## Ca2Ir2In (100) [P4/mbm], 10.3 Å thick
PET-OMAD-S (machine-learned potential) results
surface energy per unit area: 1.10 J/m2

## LaIrZn [Pnma], (100) surface, 10.6 Å film
optB88-vdW results
remark: doubtful: it includes the strain energy of another functional's geometry
surface energy per unit area: 1.65 J/m2

## HfTa2Nb2C5 (010) [C2/m], 9.0 Å thick
MACE-MPA-0 (machine-learned potential) results
surface energy per unit area: 1.81 J/m2

## Ti2CuAl4 (11-20) [R3m], 7.0 Å thick
HSE12 results
remark: doubtful: it includes the strain energy of another functional's geometry
surface energy per unit area: 1.36 J/m2

## Ru5Co3 [P3m1], (11-20) surface, 6.6 Å film
HSE06 results
remark: doubtful: it includes the strain energy of another functional's geometry
surface energy per unit area: 2.54 J/m2

## BaAl2Te4 (100) [P4/nbm], 16.9 Å thick
BEEF-vdW results
remark: doubtful: it includes the strain energy of another functional's geometry
surface energy per unit area: 0.23 J/m2

## ZrCoGe (100) [P4/nmm], 7.6 Å thick
MACE-MPA-0 (machine-learned potential) results
surface energy per unit area: 2.06 J/m2

## NbPd3Zn2 (110) [P4/mmm], 6.0 Å thick
PET-OMAD-S (machine-learned potential) results
surface energy per unit area: 1.76 J/m2

## BaRh2B2 (101) [I4/mmm], 11.0 Å thick
r²SCAN results
surface energy per unit area: 1.49 J/m2

## CsHSe (100) [P2_1/m], 9.5 Å thick
PBEsol results
surface energy per unit area: 0.15 J/m2

## δ-LiAlO2 (110), 6.9 Å thick
PBEsol+D3(BJ) results
remark: doubtful: it includes the strain energy of another functional's geometry
surface energy per unit area: 2.97 J/m2

## lacunar spinel V4GeSe8 [F-43m], (001) surface, 5.0 Å film
PBEsol results
surface energy per unit area: 0.37 J/m2

## Au3Ag8 [C2/m], (100) surface, 13.1 Å film
PBEsol results
surface energy per unit area: 1.23 J/m2

## Ag2Te3 (001) [Immm], 9.9 Å thick
MS-B86bl results
remark: doubtful: it includes the strain energy of another functional's geometry
surface energy per unit area: 0.08 J/m2

## SrMg2InSn [I4mm], (100) surface, 4.7 Å film
HISS results
remark: doubtful: it includes the strain energy of another functional's geometry
surface energy per unit area: 0.78 J/m2

## Sr2NiCu3Si2 (11-20) [P3m1], 6.1 Å thick
HSE06 results
remark: doubtful: it includes the strain energy of another functional's geometry
surface energy per unit area: 1.11 J/m2